Computed values

1. Y4AsP2 [P21/m]: DFT-PBEsol N(E) within ~0.4 eV of EF 0.582 states/eV per atom
2. Ti5Se4 [I4/m], B_Se, 1 in 12: r2SCAN+rVV10 N(E) within ~0.4 eV of EF 0.786 states/eV per atom
3. HfZr4Se7Te3 [P3m1], neutral v_Se (site 2 of 7), 45-atom cell: MS1 N(E) within ~0.4 eV of EF 0.312 states/eV per atom
4. Y2Ir4CoSi3 [P-4m2], Ni_Ir (site 1 of 3), 1 in 16: DFT-r2SCAN N(E) within ~0.4 eV of EF 0.484 states/eV per atom, spin polarisation near the Fermi level -2.30 %, total spin magnetic moment of the cell 7.705 μB, highest spin magnetic moment among all atomic sites 2.014 μB
5. Sr4Mg3 [Cmmm]: r2SCAN+rVV10 N(E) within ~0.4 eV of EF 1.020 states/eV per atom
6. Mg4La5Al [P4/mmm], neutral Mg_Al, 40-atom cell: optB88-vdW N(E) within ~0.4 eV of EF 0.961 states/eV per atom
7. ordered Hf0.5Zr0.5Ge [Pmc2_1], Pb_Ge (next to 2 Ge, 4 Hf and 3 Zr), 1 in 16: N12 N(E) within ~0.4 eV of EF 0.327 states/eV per atom
8. Hf3Ti2Se9Te [P3m1], Nb_Hf (site 1 of 3), 1 in 9: DFT (LDA) N(E) within ~0.4 eV of EF 0.343 states/eV per atom
9. TiTe [Pnma], P substituting for Te, 1 in 16: HSEsol N(E) within ~0.4 eV of EF 0.464 states/eV per atom
10. HfTiNb6 [Cmmm], W substituting for Nb (next to 2 Hf, 10 Nb and 2 Ti), 1 in 24: DFT-r2SCAN N(E) within ~0.4 eV of EF 1.420 states/eV per atom
11. RhPt9Ni2 [P4/mmm]: DFT-PBEsol N(E) within ~0.4 eV of EF 1.514 states/eV per atom, spin polarisation near the Fermi level -16.60 %, highest spin magnetic moment among all atomic sites 0.694 μB
12. Hf2Ni9As [P4/mmm], P_As, 1 in 4: r2SCAN+SOC N(E) within ~0.4 eV of EF 0.443 states/eV per atom
13. Co3Si [P6_3/mmc], In_Co, 1 in 18: r2SCAN+rVV10 N(E) within ~0.4 eV of EF 1.063 states/eV per atom
14. Sc3GeS2 [P-3m1], Co_Ge, 1 in 4: DFT-HSE06 N(E) within ~0.4 eV of EF 0.360 states/eV per atom
15. YZr3N4 [Cmmm], neutral H_i, 32-atom cell: HISS N(E) within ~0.4 eV of EF 0.222 states/eV per atom
16. HfZrMoN3 [P-6m2], Ta_Zr (site 1 of 2), 1 in 8: DFT (LDA) N(E) within ~0.4 eV of EF 0.523 states/eV per atom
17. La6Ru6ZnCd2 [Immm]: BEEF-vdW N(E) within ~0.4 eV of EF 0.844 states/eV per atom
18. ordered Hf0.25Zr1.75S [Cmc2_1], far pair: DFT-PBEsol N(E) within ~0.4 eV of EF 0.578 states/eV per atom, pair binding energy (negative = bound) -0.001 eV
19. Y2Pt2Bi [P4/mbm], neutral Pt-on-Y antisite, 30-atom cell: DFT-HSE06 N(E) within ~0.4 eV of EF 0.360 states/eV per atom
20. Hf4CuZn [P4/mcc]: DFT-HSE06 N(E) within ~0.4 eV of EF 0.830 states/eV per atom
21. Sc4SiS3 [I4/mmm], Se_S (site 1 of 2), 1 in 12: DFT-PBEsol N(E) within ~0.4 eV of EF 0.367 states/eV per atom
22. NbFe8Al3 [P3m1], neutral Fe vacancy (site 4 of 4), 36-atom cell: DFT-r2SCAN N(E) within ~0.4 eV of EF 0.637 states/eV per atom, spin polarisation near the Fermi level -17.49 %, total spin magnetic moment of the cell 50.15 μB, highest spin magnetic moment among all atomic sites 2.738 μB
23. Cu3Ge [P6_3/mmc], neutral N_i, 24-atom cell: DFT (LDA) N(E) within ~0.4 eV of EF 0.290 states/eV per atom
24. ZrMo3S8 [P-6m2], W_Mo (site 2 of 2), 1 in 9: GFN1-xTB (tight binding) N(E) within ~0.4 eV of EF 0.109 states/eV per atom